Computed values

Task: estimate the LDA result for magnesium- and titanium-codoped wurtzite Al$_{0.67}$Sc$_{0.33}$N, with 4.17% and 4.17% of cation sites occupied, respectively (stress-free, one quasi-random Al28Sc16Ti2Mg2N48 cell, lowest unconstrained path found for polarization reversal in 48 formula units) (remark: not checked against measurements).
Answer: switching barrier 15.4 meV per formula unit

Task: estimate the LDA result for zinc- and germanium-codoped wurtzite GaN, with 8.33% and 8.33% of cation sites occupied, respectively (stress-free, one quasi-random Ga40Zn4Ge4N48 cell, uniform polarization reversal through the layered hexagonal structure) (remark: not checked against measurements).
Answer: switching barrier 448.1 meV per formula unit, energy of the reversed state relative to the start, with the dopants left in place 0.9 meV per formula unit and spontaneous polarization (half the charge switched along c) 136.6 μC/cm²

Q: What does HSE06 on r²SCAN+rVV10 geometries give for La,Cl-codoped polar orthorhombic Hf$_{0.5}$Zr$_{0.5}$O$_2$ (Pca2₁) with La on 6.25% of cation sites and Cl on 3.12% of anion sites (stress-free, one quasi-random Hf15Zr15La2O62Cl2 cell, uniform polarization reversal through the tetragonal structure) (remark: not checked against measurements; the tetragonal structure is distorted)?
A: The switching barrier is 68.8 meV per formula unit.

Q: What does LDA give for polar orthorhombic (Pca21) Hf$_{0.75}$Zr$_{0.25}$O$_2$ with La on 6.25% of the cation sites and compensating vacancies on 1.56% of the O sites (stress-free, one quasi-random Hf23Zr7La2O63 cell, uniform polarization reversal with the polar and spacer layers swapping roles) (remark: not checked against measurements)?
A: The switching barrier is 56.8 meV per formula unit, the energy of the reversed state relative to the start, with the dopants left in place is 31.4 meV per formula unit and the spontaneous polarization (half the charge switched along c) is 49.5 μC/cm².